Crystal	Space group	System	Functional	Computed band gap [eV]
InAl3O6	Cm, no. 8	-	GW (G0W0@HSE06)	6.4
BeHgZnS3	Imm2, no. 44	under biaxial strain of -1.5% in the (100) plane	HSE06	2.4
ScAuAg	I4mm, no. 107	-	HSE06	0.0
CaO2	Cmcm, no. 63	-	HSE06	4.5